First-principles data

According to MACE-MPA-0 (machine-learned potential), Na2Hg2CTe (space group P-6m2) has a formation energy of 0.54 eV/atom.
At the LDA level, an atomically thin sheet of tungsten rhenium molybdenum oxide W2ReMoO8 (both in-plane lattice constants changed by +1.5%) shows a work function of 5.26 eV.
At the PBEsol level, ordered Hf0.5Ti0.5O2 (space group R-3m, no. 166) (pressure: 10 GPa) shows a hole mass (harmonic mean over directions) of 0.629 m_e.
At the PBEsol level, a sheet of ZrTe2 (+1% uniaxial strain along a shortest lattice vector) shows a work function of 4.90 eV.
According to PBE+D3(BJ), the sodium magnesium fluoride NaMgF3 (space group Pm-3m, no. 221) has a bulk modulus of 76 GPa. When NaMgF3 (perovskite, Pnma) is measured, the bulk modulus is 75.7 GPa (298 K, adiabatic, Voigt-Reuss-Hill average).
According to HSE06@PBE, ordered Ge1.5Si1.5N4 (space group Cc, no. 9) (pressure: 20 GPa) has a computed smallest direct gap of 5.863 eV.
At the SevenNet-0 (machine-learned potential) level, the Ni-In compound NiIn2 (space group I4/mmm, no. 139) shows a lowest optical phonon at the zone centre (negative if imaginary) of 49.52 cm⁻¹.
At the PBEsol level, C1 S1 Tl2 (space group R-3m, no. 166) shows a density of states at the Fermi level of 0.559 states/eV per atom and a mean Fermi velocity of 6.328 10⁵ m/s.
According to PET-OMat-S (machine-learned potential), the zirconium tungsten carbide ZrWC2 (space group P-6m2, no. 187) has a shear modulus (Hill average) of 125.3 GPa, a Young's modulus (Hill average) of 324.0 GPa, an elastic constant C11 of 456.3 GPa, an elastic constant C12 of 146.0 GPa, an elastic constant C13 of 129.7 GPa and an elastic constant C33 of 652.9 GPa.
At the PBE level, Ni3Fe (space group Fm-3m) shows a magnetic moment of 1.11 μB/atom. In the lab, Ni3Fe (Cu3Au type, Pm-3m) shows a saturation moment per atom of 1.2 μB (ordered, approximate).
According to PBE, ordered Ta0.5Nb0.5C (space group P-6m2, no. 187) (P-6m2-type order, 100% pairs of dissimilar atoms) has a volume of 13.2 Å³/atom.
At the PBEsol level, Rb4WS4 (space group P-43m) shows a volume of 31.9 Å³/atom.